BN in F-43m, Cr on B's site, charge -1, spin 2, about Cs symmetry
functional: HSE06
net spin on all the B atoms: 0.33 electrons
net spin on all the Cr atoms: 3.27 electrons
net spin on all the N atoms: 0.40 electrons